DFT results

At the DFT-r2SCAN level, an O atom (bonded to 2 Ga and 1 Zn; to 1 In, 2 Ga and 1 Zn without the defect; 2.76 Å from the defect) at interstitial H (charge -1; as a hydroxyl; nearest metals Ga at 2.4 Å, Ga at 2.4 Å, In at 2.8 Å, Ga at 2.9 Å and Ga at 3.0 Å) in In-Ga-Zn oxide (amorphous, 1:2:1 metal atomic ratio) (remark: not checked against measurements; a learned potential made the glass; it may ionize in a larger cell; metals trap two of the electrons, and in HSE06 such forms are almost never as stable as charge +1; includes a lasting rearrangement of the glass; without the cell's charged background, about 0.2 eV higher per unit of positive charge; with the core hole its sign may differ) shows an O 1s binding energy shift without final-state effects, relative to the O average in the defect-free film of 0.16 eV and an initial-state O 1s core-level binding energy shift relative to the same atom in the defect-free structure of 0.02 eV.
According to DFT-r2SCAN, an O atom (bonded to 2 In and 1 Zn; 2.83 Å from the defect) at interstitial H (charge -1; as a hydroxyl; nearest metals In at 2.6 Å, In at 2.8 Å, In at 2.8 Å, In at 2.8 Å and In at 3.2 Å) in amorphous indium-zinc oxide (2:1 In:Zn) (remark: not checked against measurements; a learned potential made the glass; it may ionize in a larger cell; metals trap two of the electrons, and in HSE06 such forms are almost never as stable as charge +1; includes a lasting rearrangement of the glass; without the cell's charged background, about 0.2 eV higher per unit of positive charge; with the core hole its sign may differ) has an O 1s binding energy shift without final-state effects, relative to the O average in the defect-free film of -0.05 eV and an initial-state O 1s core-level binding energy shift relative to the same atom in the defect-free structure of 0.01 eV.
According to DFT-r2SCAN, an O atom (bonded to 2 In and 1 Ga; 3.21 Å from the defect) at an O vacancy (charge 0; the missing O was bonded to 1 In and 2 Ga; nearest metals Ga at 1.5 Å, In at 2.1 Å, Ga at 2.1 Å, In at 3.0 Å and In at 3.5 Å) in amorphous In-Ga oxide (In:Ga = 2:1) (remark: not checked against measurements; a learned potential made the glass; with the core hole its sign may differ) has an O 1s binding energy shift without final-state effects, relative to the O average in the defect-free film of 0.15 eV and an initial-state O 1s core-level binding energy shift relative to the same atom in the defect-free structure of 0.02 eV.
According to DFT-r2SCAN, an O atom (bonded to 1 Ga and 3 Zn; 2.66 Å from the defect) at an O vacancy holding one H (charge -1; as H on metal; the missing O was bonded to 1 Ga and 3 Zn; nearest metals Ga at 1.6 Å, Zn at 1.7 Å, Zn at 2.1 Å, Zn at 2.2 Å and Zn at 3.0 Å) in amorphous gallium-zinc oxide (1:5 Ga:Zn) (remark: not checked against measurements; a learned potential made the glass; it may ionize in a larger cell; metals trap two of the electrons, and in HSE06 such forms are almost never as stable as charge +1; without the cell's charged background, about 0.2 eV higher per unit of positive charge; with the core hole its sign may differ) has an O 1s binding energy shift without final-state effects, relative to the O average in the defect-free film of 0.83 eV and an initial-state O 1s core-level binding energy shift relative to the same atom in the defect-free structure of -0.14 eV.
At the DFT-r2SCAN level, an O atom (bonded to 2 Ga and 1 Zn; 3.41 Å from the defect) at an O vacancy (charge +2; the missing O was bonded to 1 Ga and 2 Zn; nearest metals Zn at 2.1 Å, Ga at 2.1 Å, Zn at 2.9 Å, In at 2.9 Å and Ga at 3.1 Å) in amorphous InGaZnO4 (cooled at 3 K/ps) (remark: not checked against measurements; a learned potential made the glass; includes a lasting rearrangement of the glass; without the cell's charged background, about 0.2 eV higher per unit of positive charge; with the core hole its sign may differ) shows an O 1s binding energy shift without final-state effects, relative to the O average in the defect-free film of -0.01 eV and an initial-state O 1s core-level binding energy shift relative to the same atom in the defect-free structure of -0.11 eV.
According to DFT-r2SCAN, an O atom (bonded to 2 In and 1 Zn; 3.81 Å from the defect) at interstitial H (charge -1; as a hydroxyl; nearest metals Ga at 2.5 Å, Zn at 2.5 Å, Zn at 2.6 Å, Ga at 2.7 Å and In at 2.9 Å) in In-Ga-Zn oxide (amorphous, 1:3:2 metal atomic ratio) (remark: not checked against measurements; a learned potential made the glass; metals trap two of the electrons, and in HSE06 such forms are almost never as stable as charge +1; includes a lasting rearrangement of the glass; without the cell's charged background, about 0.2 eV higher per unit of positive charge; with the core hole its sign may differ) has an O 1s binding energy shift without final-state effects, relative to the O average in the defect-free film of -0.80 eV and an initial-state O 1s core-level binding energy shift relative to the same atom in the defect-free structure of -0.28 eV.
According to DFT-r2SCAN, an O atom (neighbours Ga at 2.08 Å (which has 4 O), In at 2.09 Å (5 O), In at 2.14 Å (5 O), In at 2.50 Å (6 O); 2.47 Å from the defect) at an O vacancy (charge +2; the missing O was bonded to 1 In, 1 Ga and 1 Zn; nearest metals Ga at 2.2 Å, In at 2.5 Å, Zn at 2.6 Å, In at 3.1 Å and Ga at 3.5 Å) in In-Ga-Zn oxide (amorphous, 3:2:1 metal atomic ratio) (remark: not checked against measurements; a learned potential made the glass; without the cell's charged background, about 0.2 eV higher per unit of positive charge; with the core hole its sign may differ) has an O 1s binding energy shift without final-state effects, relative to the O average in the defect-free film of 0.93 eV and an initial-state O 1s core-level binding energy shift relative to the same atom in the defect-free structure of 1.11 eV.
According to DFT-r2SCAN, an O atom (bonded to 2 In, 1 Ga and 1 Zn; 3.21 Å from the defect) at interstitial H (charge -1; as H on metal; nearest metals In at 1.9 Å, Ga at 1.9 Å, Zn at 2.6 Å, Ga at 2.8 Å and Zn at 3.1 Å) in In-Ga-Zn oxide (amorphous, 1:4:1 metal atomic ratio) (remark: not checked against measurements; a learned potential made the glass; usually not the lowest form at this charge; includes a lasting rearrangement of the glass; without the cell's charged background, about 0.2 eV higher per unit of positive charge; with the core hole its sign may differ) has an O 1s binding energy shift without final-state effects, relative to the O average in the defect-free film of 0.51 eV and an initial-state O 1s core-level binding energy shift relative to the same atom in the defect-free structure of -0.01 eV.
According to DFT-r2SCAN, an O atom (bonded to 1 Ga and 2 Zn; 3.37 Å from the defect) at an O vacancy holding two H (charge 0; as two H on metals; the missing O was bonded to 2 In and 1 Ga; nearest metals Ga at 1.8 Å, In at 2.1 Å, In at 2.5 Å, Ga at 3.0 Å and Zn at 3.0 Å) in In-Ga-Zn oxide (amorphous, 2:3:1 metal atomic ratio) (remark: not checked against measurements; a learned potential made the glass; with the core hole its sign may differ) has an O 1s binding energy shift without final-state effects, relative to the O average in the defect-free film of -0.71 eV and an initial-state O 1s core-level binding energy shift relative to the same atom in the defect-free structure of -0.07 eV.
According to DFT-r2SCAN, an O atom (bonded to 3 Ga; 1.93 Å from the defect) at an O vacancy (charge 0; the missing O was bonded to 2 In and 2 Ga; nearest metals Ga at 1.0 Å, Ga at 2.2 Å, In at 2.2 Å, In at 2.8 Å and Ga at 3.2 Å) in amorphous indium-gallium oxide (1:5 In:Ga) (remark: not checked against measurements; a learned potential made the glass; with the core hole its sign may differ) has an O 1s binding energy shift without final-state effects, relative to the O average in the defect-free film of 0.75 eV and an initial-state O 1s core-level binding energy shift relative to the same atom in the defect-free structure of 0.70 eV.
According to DFT-r2SCAN, an O atom (bonded to 3 Ga; 2.42 Å from the defect) at an O vacancy (charge 0; the missing O was bonded to 3 Ga; nearest metals Ga at 1.4 Å, Ga at 1.9 Å, Ga at 2.7 Å, Zn at 3.2 Å and Ga at 3.5 Å) in amorphous gallium-zinc oxide (2:1 Ga:Zn) (remark: not checked against measurements; a learned potential made the glass; with the core hole its sign may differ) has an O 1s binding energy shift without final-state effects, relative to the O average in the defect-free film of 0.01 eV and an initial-state O 1s core-level binding energy shift relative to the same atom in the defect-free structure of -0.73 eV.
At the DFT-r2SCAN level, an O atom (neighbours Ga at 2.00 Å (which has 4 O), Ga at 2.07 Å (5 O), Zn at 2.14 Å (4 O), In at 2.16 Å (5 O); 2.42 Å from the defect) at an O vacancy holding one H (charge +1; as H on metal; the missing O was bonded to 3 In and 1 Ga; nearest metals Ga at 1.9 Å, In at 2.2 Å, In at 2.3 Å, In at 2.7 Å and Zn at 3.0 Å) in In-Ga-Zn oxide (amorphous, 3:1:2 metal atomic ratio) (remark: not checked against measurements; a learned potential made the glass; without the cell's charged background, about 0.2 eV higher per unit of positive charge; with the core hole its sign may differ) shows an O 1s binding energy shift without final-state effects, relative to the O average in the defect-free film of 0.24 eV and an initial-state O 1s core-level binding energy shift relative to the same atom in the defect-free structure of 0.36 eV.
According to DFT-r2SCAN, an O atom (bonded to 3 Ga; 2.72 Å from the defect) at an O vacancy holding one H (charge -1; as H on metal; the missing O was bonded to 3 Ga; nearest metals Ga at 1.6 Å, Ga at 1.7 Å, Ga at 2.1 Å, Ga at 3.2 Å and Ga at 3.6 Å) in amorphous gallium-zinc oxide (5:1 Ga:Zn) (remark: not checked against measurements; a learned potential made the glass; metals trap two of the electrons; without the cell's charged background, about 0.2 eV higher per unit of positive charge; with the core hole its sign may differ) has an O 1s binding energy shift without final-state effects, relative to the O average in the defect-free film of -0.20 eV and an initial-state O 1s core-level binding energy shift relative to the same atom in the defect-free structure of -0.23 eV.
According to DFT-r2SCAN, an O atom (bonded to 1 In, 1 Ga and 2 Zn; 2.86 Å from the defect) at an O vacancy holding two H (charge +2; as one H on metal and a hydroxyl; the missing O was bonded to 3 In and 1 Zn; nearest metals In at 2.0 Å, Zn at 2.3 Å, In at 2.4 Å, In at 2.8 Å and Zn at 2.8 Å) in amorphous In-Ga-Zn oxide (In:Ga:Zn = 2:1:3) (remark: not checked against measurements; a learned potential made the glass; without the cell's charged background, about 0.2 eV higher per unit of positive charge; with the core hole its sign may differ) has an O 1s binding energy shift without final-state effects, relative to the O average in the defect-free film of 1.10 eV and an initial-state O 1s core-level binding energy shift relative to the same atom in the defect-free structure of 0.38 eV.
At the DFT-r2SCAN level, an O atom (bonded to 3 In and 1 Zn; 3.00 Å from the defect) at an O vacancy with one H 2.2 Å away (charge -1; as H on metal; the missing O was bonded to 1 In and 3 Zn; the metals nearest to the vacant site are Zn at 1.5 Å, In at 1.9 Å, Zn at 2.4 Å, Zn at 2.5 Å and Zn at 3.7 Å) in In-Ga-Zn oxide (amorphous, 2:1:2 metal atomic ratio) (remark: not checked against measurements; a learned potential made the glass; metals trap two of the electrons, and in HSE06 such forms are almost never as stable as charge +1; without the cell's charged background, about 0.2 eV higher per unit of positive charge; with the core hole its sign may differ) shows an O 1s binding energy shift without final-state effects, relative to the O average in the defect-free film of 0.08 eV and an initial-state O 1s core-level binding energy shift relative to the same atom in the defect-free structure of -0.07 eV.
At the DFT-r2SCAN level, an O atom (bonded to 3 In and 1 Zn; 3.30 Å from the defect) at an O vacancy with one H 3.0 Å away (charge -1; as H on metal; the missing O was bonded to 1 Ga and 2 Zn; the metals nearest to the vacant site are Ga at 1.6 Å, Zn at 1.7 Å, Zn at 2.0 Å, Zn at 3.0 Å and Zn at 3.2 Å) in In-Ga-Zn oxide (amorphous, 5:1:3 metal atomic ratio) (remark: not checked against measurements; a learned potential made the glass; it may ionize in a larger cell; metals trap two of the electrons, and in HSE06 such forms are almost never as stable as charge +1; without the cell's charged background, about 0.2 eV higher per unit of positive charge; with the core hole its sign may differ) shows an O 1s binding energy shift without final-state effects, relative to the O average in the defect-free film of -0.07 eV and an initial-state O 1s core-level binding energy shift relative to the same atom in the defect-free structure of -0.14 eV.
According to DFT-r2SCAN, an O atom (bonded to 1 In and 3 Zn; 3.16 Å from the defect) at an O vacancy holding two H (charge 0; as two H on metals; the missing O was bonded to 4 Zn; nearest metals Zn at 1.7 Å, Zn at 2.0 Å, Zn at 2.5 Å, Zn at 3.1 Å and Zn at 3.4 Å) in amorphous In-Zn oxide (In:Zn = 1:3) (remark: not checked against measurements; a learned potential made the glass; includes a lasting rearrangement of the glass; with the core hole its sign may differ) has an O 1s binding energy shift without final-state effects, relative to the O average in the defect-free film of 0.34 eV and an initial-state O 1s core-level binding energy shift relative to the same atom in the defect-free structure of 0.06 eV.
According to DFT-r2SCAN, an O atom (bonded to 3 In and 1 Ga; 3.99 Å from the defect) at an O vacancy holding one H (charge +1; as H on metal; the missing O was bonded to 2 In and 1 Ga; nearest metals Ga at 1.8 Å, In at 2.1 Å, In at 2.6 Å, In at 3.2 Å and In at 3.7 Å) in amorphous In-Ga-Zn oxide (In:Ga:Zn = 3:1:1) (remark: not checked against measurements; a learned potential made the glass; without the cell's charged background, about 0.2 eV higher per unit of positive charge; with the core hole its sign may differ) has an O 1s binding energy shift without final-state effects, relative to the O average in the defect-free film of 0.58 eV and an initial-state O 1s core-level binding energy shift relative to the same atom in the defect-free structure of 0.07 eV.
According to DFT-r2SCAN, an O atom (bonded to 1 Ga and 2 Zn; 3.13 Å from the defect) at interstitial H (charge -1; as H on metal; nearest metals Zn at 1.6 Å, Ga at 2.1 Å, Ga at 2.4 Å, Zn at 3.0 Å and Zn at 3.1 Å) in amorphous gallium-zinc oxide (1:1 Ga:Zn) (remark: not checked against measurements; a learned potential made the glass; usually not the lowest form at this charge; without the cell's charged background, about 0.2 eV higher per unit of positive charge; with the core hole its sign may differ) has an O 1s binding energy shift without final-state effects, relative to the O average in the defect-free film of -0.39 eV and an initial-state O 1s core-level binding energy shift relative to the same atom in the defect-free structure of -0.01 eV.
According to DFT-r2SCAN, an O atom (bonded to 3 In and 1 Ga; 2.27 Å from the defect) at an O vacancy holding one H (charge -1; as H on metal; the missing O was bonded to 3 In and 1 Ga; nearest metals Ga at 1.8 Å, In at 2.2 Å, In at 2.4 Å, In at 2.7 Å and Ga at 2.8 Å) in amorphous In-Ga oxide (In:Ga = 1:2) (remark: not checked against measurements; a learned potential made the glass; metals trap two of the electrons, and in HSE06 such forms are almost never as stable as charge +1; includes a lasting rearrangement of the glass; without the cell's charged background, about 0.2 eV higher per unit of positive charge; with the core hole its sign may differ) has an O 1s binding energy shift without final-state effects, relative to the O average in the defect-free film of 0.29 eV and an initial-state O 1s core-level binding energy shift relative to the same atom in the defect-free structure of 0.17 eV.
According to DFT-r2SCAN, an O atom (bonded to 4 In; 3.78 Å from the defect) at an O vacancy holding one H (charge -1; as H on metal; the missing O was bonded to 3 In; nearest metals In at 1.8 Å, In at 2.2 Å, In at 2.2 Å, In at 2.9 Å and In at 3.6 Å) in amorphous In-Ga-Zn oxide (In:Ga:Zn = 10:1:1) (remark: not checked against measurements; a learned potential made the glass; it may ionize in a larger cell; metals trap two of the electrons, and in HSE06 such forms are almost never as stable as charge +1; without the cell's charged background, about 0.2 eV higher per unit of positive charge; with the core hole its sign may differ) has an O 1s binding energy shift without final-state effects, relative to the O average in the defect-free film of -0.04 eV and an initial-state O 1s core-level binding energy shift relative to the same atom in the defect-free structure of -0.20 eV.
According to DFT-r2SCAN, an O atom (neighbours In at 2.11 Å (which has 5 O), In at 2.14 Å (6 O), In at 2.18 Å (5 O); 3.76 Å from the defect) at an O vacancy with one H 2.5 Å away (charge -1; as H on metal; the missing O was bonded to 3 In; the metals nearest to the vacant site are In at 1.7 Å, In at 2.0 Å, In at 2.5 Å, In at 3.3 Å and In at 4.0 Å) in amorphous In2O3 (a-In2O3) (remark: not checked against measurements; a learned potential made the glass; it may ionize in a larger cell; metals trap two of the electrons, and in HSE06 such forms are almost never as stable as charge +1; without the cell's charged background, about 0.2 eV higher per unit of positive charge; with the core hole its sign may differ) has an O 1s binding energy shift without final-state effects, relative to the O average in the defect-free film of -0.37 eV and an initial-state O 1s core-level binding energy shift relative to the same atom in the defect-free structure of -0.42 eV.
According to DFT-r2SCAN, an O atom (bonded to 1 In, 2 Ga and 1 Zn; 3.10 Å from the defect) at interstitial H (charge -1; as H on metal; nearest metals Zn at 1.6 Å, Ga at 1.7 Å, Ga at 3.5 Å, In at 3.5 Å and In at 3.6 Å) in amorphous In-Ga-Zn oxide (In:Ga:Zn = 1:1:2) (remark: not checked against measurements; a learned potential made the glass; usually not the lowest form at this charge; without the cell's charged background, about 0.2 eV higher per unit of positive charge; with the core hole its sign may differ) has an O 1s binding energy shift without final-state effects, relative to the O average in the defect-free film of -0.26 eV and an initial-state O 1s core-level binding energy shift relative to the same atom in the defect-free structure of -0.46 eV.
According to DFT-r2SCAN, an O atom (bonded to 2 In and 1 Ga; to 3 In and 1 Ga without the defect; 2.66 Å from the defect) at an O vacancy with one H 3.6 Å away (charge -1; as H on metal; the missing O was bonded to 2 In, 1 Ga and 1 Zn; the metals nearest to the vacant site are Zn at 1.8 Å, In at 1.8 Å, Zn at 2.5 Å, In at 2.7 Å and In at 3.5 Å) in In-Ga-Zn oxide (amorphous, 4:1:1 metal atomic ratio) (remark: not checked against measurements; a learned potential made the glass; it may ionize in a larger cell; metals trap two of the electrons, and in HSE06 such forms are almost never as stable as charge +1; without the cell's charged background, about 0.2 eV higher per unit of positive charge; with the core hole its sign may differ) has an O 1s binding energy shift without final-state effects, relative to the O average in the defect-free film of -0.42 eV and an initial-state O 1s core-level binding energy shift relative to the same atom in the defect-free structure of 0.04 eV.